{"formula": "amorphous In-Ga-Zn oxide (In:Ga:Zn = 5:1:6)", "case": "36 Zn atoms, defect-free, quenched sample 5", "xc": "r²SCAN", "remark": "such values missed their lab check; a learned potential made the glass", "absolute zinc-67 quadrupolar coupling C_Q averaged over all zinc atoms [MHz]": 21.8, "site-averaged magnitude of the ⁶⁷Zn NMR quadrupolar coupling C_Q (3 sites with 3 O in the first coordination shell) [MHz]": 53.0, "site-averaged magnitude of the ⁶⁷Zn NMR quadrupolar coupling C_Q (22 sites with 4 O in the first coordination shell) [MHz]": 20.1, "site-averaged magnitude of the ⁶⁷Zn NMR quadrupolar coupling C_Q (11 sites with 5 O in the first coordination shell) [MHz]": 16.8}
{"formula": "a-InGaZnO (In:Ga:Zn = 1:3:6)", "case": "42 Zn atoms, defect-free, quenched sample 7", "xc": "HSE06 on r2SCAN geometries", "remark": "such values missed their lab check; a learned potential made the glass", "absolute zinc-67 quadrupolar coupling C_Q averaged over all zinc atoms [MHz]": 21.6, "site-averaged magnitude of the ⁶⁷Zn NMR quadrupolar coupling C_Q (38 sites with 4 O in the first coordination shell) [MHz]": 21.0, "site-averaged magnitude of the ⁶⁷Zn NMR quadrupolar coupling C_Q (3 sites with 5 O in the first coordination shell) [MHz]": 16.3}
{"formula": "a-InGaZnO (In:Ga:Zn = 1:4:1)", "case": "12 Zn atoms, defect-free, quenched sample 7", "xc": "r²SCAN", "remark": "such values missed their lab check; a learned potential made the glass", "absolute zinc-67 quadrupolar coupling C_Q averaged over all zinc atoms [MHz]": 23.6, "site-averaged magnitude of the ⁶⁷Zn NMR quadrupolar coupling C_Q (7 sites with 4 O in the first coordination shell) [MHz]": 28.2, "site-averaged magnitude of the ⁶⁷Zn NMR quadrupolar coupling C_Q (5 sites with 5 O in the first coordination shell) [MHz]": 17.0}